First-principles data

When Pd2AgSn (P4/mmm) is calculated with SCAN+rVV10, the volume is 16.6 Å³/atom. We ran DFT-r2SCAN on Na4GaCl5 (C2/m) and found that its calculated direct gap Eg,dir is 4.234 eV. We ran DFT-PBEsol on PdNiInSn (P4mm) (uniaxial strain ε = -2.4% along [001]) and found that its density of states within about 0.2 eV of the Fermi energy is 0.370 states/eV per atom, its average electron speed at the Fermi level is 6.703 10⁵ m/s, its energy difference ΔE with respect to the unstrained lattice is 5.129 meV atom⁻¹ and its uniaxial normal stress (compression negative) is -3.957 GPa. We ran AM05 on TiCuNiGa (F-43m) and found that its density of states within about 0.2 eV of the Fermi energy is 0.456 states/eV per atom and its average electron speed at the Fermi level is 3.249 10⁵ m/s. We ran DFT-r2SCAN on In2Cu2BiSb (P-4m2) (under 2 GPa) (remark: doubtful: the k-mesh, or the interpolation on it, may be too coarse) and found that its density of states within about 0.2 eV of the Fermi energy is 0.456 states/eV per atom. We ran SCAN on MgTiIrGa (F-43m) and found that its volume is 14.7 Å³/atom. When SnZnSe2 (P3m1) is calculated with rev-vdW-DF2 (remark: doubtful: the gap is so narrow that the bands may be inverted), the conduction-band effective mass is 0.07 m_e. We ran DFT-HSE06 on 15R-SiC (strained +1.5% in shear between [11-20] and [1-100]) and found that its calculated bandgap is 2.75 eV. When unstrained SiC (15R, R3m) is measured, the band gap is 2.9 eV (indirect). When Ti2TaCo (Ama2) is calculated with SevenNet-0 (machine-learned potential), the lowest optical phonon frequency at Γ (imaginary shown as negative) is 74.68 cm⁻¹. When W8Co (I4/mmm) is calculated with PBEsol+DMFT, the long-time d-shell moment in the paramagnet (maximum over sites) is 1.061 μB, the maximum equal-time d-shell moment is 1.690 μB and the quasiparticle mass enhancement 1/Z is 1.833. We ran DFT-r2SCAN on Mg3Hg3Se5Te (P3m1) and found that its crystallographic density Dx is 5.736 g/cc, its mean nearest-neighbor separation is 2.628 angstrom, its unit-cell edge length a is 4.348 angstrom, its c lattice constant is 21.16 angstrom and its avg. NN distance at the Hg site (4 neighbors) is 2.718 angstrom. When Al4N2PAs (Cm) is calculated with MS-B86bl (remark: doubtful: it includes the strain energy of another functional's geometry), the formation enthalpy is -0.56 eV atom⁻¹.